First-principles data

Compound & System & Theory & Remark & Harmonic vibrational wavenumber ν̃ [1/cm] \\
\hline
amorphous SiO2 with a surface OH density of 4.1 nm⁻² & band of the Si-O stretch of O bonded to Hf and Si (mixed with the Si-O stretch of OH bonded to Si; the higher in wavenumber of 2 such; one mode per cell) at the reacting site after the step O-H* + (O)2Hf(C5H5)(NMe2)* → (O)3Hf(C5H5)* + HNMe2 (earlier: HfCp(NMe2)3 binds at O-H and loses NMe2 as HNMe2, then the grafted group loses NMe2 as HNMe2 to another O-H), cell covering 1.5 square nanometres & rev-vdW-DF2 & such values missed their lab check in r2SCAN+rVV10; one small patch, and a learned potential made the glass; the product may have lower forms & 998 \\